Computed values

[PBEsol] Mo3 Ni1 Ru2 in P-6m2, neutral missing ruthenium atom, 54-atom cell: density of states within about 0.4 eV of the Fermi level = 0.917 states/eV per atom
[r2SCAN] LaPdGa in P31m, In substituting for Ga, 1 in 9: lattice constant a = 7.337 Å, lattice constant c = 4.245 Å, mean distance from the doped site to its 6 nearest neighbours = 2.897 Å, change in volume per atom = 1.287 %